DFT results

Ce5C2Cl9 (space group P-1) by r2SCAN+U → net moment 0.06 μB per atom
TiVMnFe (space group P4mm) by r²SCAN → unscreened plasma energy of free electrons 4.84 eV, least unscreened plasma energy over polarisations 4.66 eV, lowest plasmon 15.67 eV, sunlight absorbed by an opaque piece 43 %, daylight through a 10 nm film 23 %, width of hyperbolic range 0.00 eV
rhombohedral Al12Pd6Sr (space group R-3m, No. 166) by r²SCAN → absorption of a small sphere in water (400 to 700 nm) 12 μm²/μm³, absorption of a small sphere in water (700 to 1350 nm) 3.7 μm²/μm³
hexagonal AlMnKH6 (space group P-6m2, No. 187) by r²SCAN → electron density of states mass 4.3 m_e, effective density of conduction states at 300 K 2.2e+20 per cm³, distance to the next conduction band of its spin 0.34 eV, hole mass 3.7 m_e, hole density of states mass 7.1 m_e, effective density of valence states at 300 K 4.8e+20 per cm³
rhombohedral Mn3KCs2Cl9 (space group R3m, No. 160) by r2SCAN+U+rVV10 → mean Bader charge (Cs) 0.88 e, mean Bader charge (K) 0.91 e, mean Bader charge (Mn) 1.44 e, mean Bader charge (Cl) -0.78 e
monoclinic C32H22CuF2N6S4 (space group C2/m, No. 12) by HSE06 → calculated least direct gap 2.04 eV
cubic IrTi (space group Pm-3m, No. 221) by r²SCAN → colour CIELAB (L*) 75, colour CIELAB (a*) -2, colour CIELAB (b*) 0.00, colour CIELAB (C*) 2
zinc-blende CoN by r²SCAN → bulk modulus 198 GPa
C12H11NO2S (space group P-1) by r2SCAN+rVV10 → elastic constant (C11) 15.7 GPa, elastic constant (C12) 4.6 GPa, elastic constant (C13) 9.6 GPa, elastic constant (C22) 25.3 GPa, elastic constant (C23) 8.5 GPa, elastic constant (C33) 24.0 GPa
orthorhombic Ag2CuMg5 (space group Pbam, No. 55) by r²SCAN → permittivity at 633 nm (ε1) -26, permittivity at 633 nm (ε2) 15
hexagonal KRb4CsSb2 (space group P-6m2, No. 187) by r2SCAN+rVV10 → hole mass (in the ab plane) 2.7 m_e, hole mass (along c) 2.8 m_e
orthorhombic Ga2AuMgBa (space group Imm2, No. 44) by r²SCAN → plasma frequency 4.35 eV, rms Fermi velocity 6.07 ×10⁵ m/s, resistivity times mean free path 17.4 ×10⁻¹⁶ Ω m², lowest plasma frequency 4.12 eV, highest plasma frequency 4.59 eV, resistivity times mean free path along best axis 15.7 ×10⁻¹⁶ Ω m²
triclinic Mo6V2Ta (space group P-1, No. 2) by r²SCAN → energy of formation -0.08 eV per atom
monoclinic CeTl2KBr6 (space group P21/c, No. 14) by r2SCAN+U → volume 37.5 Å³ per atom
monoclinic InIr2Ba2 (space group C2/c, No. 15) by r²SCAN → electrons per atom (filled shells, Ba 5p) 5.9, band centre from the Fermi level (filled shells, Ba 5p) -13.47 eV, electrons per atom (filled shells, Ir 5d) 8.4, band centre from the Fermi level (filled shells, Ir 5d) -2.01 eV, electrons per atom (filled shells, In 5s) 1.5, band centre from the Fermi level (filled shells, In 5s) -5.60 eV
trigonal InCuP2Se6 (space group P-31c, No. 163) by r2SCAN+rVV10 → quadrupole coupling size (In) 25.4 MHz, highest NQR line (In) 4.23 MHz, field gradient Vzz (P) -0.71 ×10²¹ V/m², field gradient's asymmetry (P) 0.00, field gradient Vzz (Se) 42.3 ×10²¹ V/m², field gradient's asymmetry (Se) 0.40
orthorhombic GaAg2Ba6 (space group Fmmm, No. 69) by r2SCAN+rVV10 → volume 42.8 Å³ per atom
hexagonal In2Mg3Ba (space group P63/mmc, No. 194) by r²SCAN → absorption of a small sphere in water (400 to 700 nm) 17 μm²/μm³, absorption of a small sphere in water (700 to 1350 nm) 5.5 μm²/μm³
rhombohedral Fe2CrP3O12 (space group R-3c, No. 167) by r2SCAN+U → energy above hull 42 meV/atom, density 3.53 g/cm³
hexagonal In2Pd3 (space group P63/mmc, No. 194) by r²SCAN → resistivity times mean free path along worst axis 29.7 ×10⁻¹⁶ Ω m²
monoclinic ReO3F (space group P2/c, No. 13) by r2SCAN+rVV10 → mean Bader charge (Re) 3.06 e, mean Bader charge (O) -0.78 e, mean Bader charge (F) -0.71 e
tetragonal Cu5ZrSc4 (space group P4/mmm, No. 123) by r²SCAN → nearest neighbours (Sc–Cu) 2.79 Å, nearest neighbours (Zr–Cu) 2.84 Å
tetragonal SnZn2AuSr (space group I4mm, No. 107) by r²SCAN → reflectance (450 nm) 57 %, reflectance (550 nm) 63 %, reflectance (633 nm) 57 %, reflectance (650 nm) 56 %
monoclinic SnZnAu2 (space group P21/m, No. 11) by r²SCAN → calculated band gap with spin-orbit coupling 0.00 eV
rhombohedral RhZn3Cs2F12 (space group R-3m, No. 166) by r²SCAN → electrons per atom (filled shells, F 2p) 5.7, band centre from the Fermi level (filled shells, F 2p) -3.57 eV
monoclinic CoSbO2I (space group P21/m, No. 11) by HSE06 → sizes of the largest moments within atomic spheres (Co) 2.55 μB
Ba8As5Br (space group I-4) by r2SCAN+rVV10 → distance to the next valence band 0.00 eV
SrZr(PO4)2 (space group P-1) by GW (G0W0@r2SCAN) → calculated band gap 7.46 eV
orthorhombic TiLa2SrN4 (space group Cmcm, No. 63) by r²SCAN → quadrupole coupling size (La) 16.7 MHz, highest NQR line (La) 3.58 MHz, field gradient Vzz (Ti) 3.16 ×10²¹ V/m², field gradient's asymmetry (Ti) 0.15, quadrupole coupling size (Ti) 18.9 MHz, highest NQR line (Ti) 4.04 MHz
monoclinic BePbSi2O6 (space group C2/c, No. 15) by r²SCAN → electron density of states mass 1.3 m_e, effective density of conduction states at 300 K 3.9e+19 per cm³, distance to the next conduction band 0.87 eV, hole mass 4.6 m_e, hole density of states mass 6.7 m_e, effective density of valence states at 300 K 4.4e+20 per cm³
Li2LaPrO2Se2 (space group P4mm) by HSE06 (remark: 4f levels left out) → calculated band gap 3.61 eV
orthorhombic Au9Pd2Sr3 (space group Immm, No. 71) by r²SCAN → states at the Fermi level per eV per atom of its element (Sr 4d) 0.31, states at the Fermi level per eV per atom of its element (Pd 4d) 0.29, states at the Fermi level per eV per atom of its element (Au 5d) 0.082